Computed values

HSE06 predicts that Cs2SnCl5I (I4mm) has a second-order elastic constant C13 of 5.85 GPa, a second-order elastic constant C33 of 11.70 GPa, a second-order elastic constant C44 of 5.29 GPa, a Poisson's ratio (Voigt–Reuss–Hill average) of 0.268, an aggregate compressional wave velocity V_P of 2.042 km s⁻¹ and a polycrystalline shear wave velocity of 1.150 km s⁻¹.
PBEsol predicts that MgCdSnS3 (P3m1) has a second-order elastic constant C13 of 54.92 GPa, a second-order elastic constant C33 of 114.5 GPa, a second-order elastic constant C44 of 37.48 GPa, a Poisson's ratio (Voigt–Reuss–Hill average) of 0.303, an aggregate compressional wave velocity V_P of 4.977 km s⁻¹ and a polycrystalline shear wave velocity of 2.643 km s⁻¹.
PBEsol predicts that InBPSb (R3m) has a second-order elastic constant C13 of 36.62 GPa, a second-order elastic constant C33 of 184.9 GPa, a second-order elastic constant C44 of 37.19 GPa, a Poisson's ratio (Voigt–Reuss–Hill average) of 0.249, a theoretical Vickers hardness (H_v, empirical model) of 7.020 GPa and an aggregate compressional wave velocity V_P of 5.083 km s⁻¹.
HSE06 predicts that yttrium(III) selenide (R-3c) has a second-order elastic constant C13 of 47.31 GPa, a second-order elastic constant C33 of 87.39 GPa, a second-order elastic constant C44 of 28.37 GPa, a Poisson's ratio (Voigt–Reuss–Hill average) of 0.336, an aggregate compressional wave velocity V_P of 4.442 km s⁻¹ and a polycrystalline shear wave velocity of 2.210 km s⁻¹.
PBEsol gives PtSrGe2 (R-3m) a second-order elastic constant C13 of 44.73 GPa, a second-order elastic constant C33 of 81.61 GPa, a second-order elastic constant C44 of 38.94 GPa, a Drude plasma energy ħω_p averaged over directions of 4.580 eV, a ħω_p,ab of 4.995 eV and a ħω_p,c of 3.609 eV.
PBEsol gives Mg2CaS3 (P-3m1) a second-order elastic constant C13 of 42.12 GPa, a second-order elastic constant C33 of 133.8 GPa, a second-order elastic constant C44 of 50.07 GPa, a Poisson's ratio (Voigt–Reuss–Hill average) of 0.231, an aggregate compressional wave velocity V_P of 7.072 km s⁻¹ and a polycrystalline shear wave velocity of 4.181 km s⁻¹.
HSE06 gives AgPtTi (I4mm) a second-order elastic constant C13 of 112.2 GPa, a second-order elastic constant C33 of 210.7 GPa, a second-order elastic constant C44 of 82.19 GPa and a Poisson's ratio (Voigt–Reuss–Hill average) of 0.326.
PBEsol predicts that KN3 (R-3m) has a second-order elastic constant C13 of 16.79 GPa, a second-order elastic constant C33 of 52.18 GPa, a second-order elastic constant C44 of 2.39 GPa, a Poisson's ratio (Voigt–Reuss–Hill average) of 0.390, an aggregate compressional wave velocity V_P of 3.808 km s⁻¹ and a polycrystalline shear wave velocity of 1.619 km s⁻¹.